Computed values

With r2SCAN, we obtain for tetragonal Ti₈N₉ (I4/mmm) a magnetization M of 0.00 μB per atom. Calculations on LiH2AsO4 (Pna21) with r2SCAN+D4 yield a bulk modulus K of 37 GPa. Calculations on orthorhombic LiY(CN₂)₂ (Pbcn) with r2SCAN+rVV10 yield a magnetization M of 0.00 μB per atom. Calculations on trigonal Sc₉Sb₃N₈ (P3̄m1) with r2SCAN yield a formation enthalpy of -1.79 eV per atom. Calculations on tetragonal Lu₂FeIr₅B₂ (P4/mbm) (double counting: fixed, kelvin: 600) with r2SCAN+DMFT at 600 K with a fixed double counting, paramagnetic yield a gap in the paramagnetic DMFT spectral function of 0.0 eV. Calculations on hexagonal Y₃ZrTiSn₃ (P6̄c2) with r2SCAN yield a magnetization M of 0.34 μB per atom. With r2SCAN, we obtain for a neutral S monovacancy in shandite Co₃InSnS₂ (S-rich conditions) a formation energy of 2.63 eV. Calculations on the (010) orthorhombic Ni₃B₄ surface (Immm) (non-spin-polarized) with PBEsol yield a surface energy of 1.67 J/m². Calculations on NaCaSiTe3 (C2/m) with HSE06 yield a computed direct band gap of 2.69 eV and a computed band gap including spin-orbit coupling of 2.42 eV. Calculations on Ho₃Sc₂Ga₃O₁₂ garnet with r2SCAN yield a bulk modulus K of 170 GPa. Calculations on monoclinic Sc₆Hf₄C₈Bi (P2/m) with r2SCAN (remark: the magnetic order is undecided) yield a magnetization M of 0.05 μB per atom. With r2SCAN, we obtain for the (110) triclinic NbMoO₄ surface (P1̄) a surface energy of 1.50 J/m².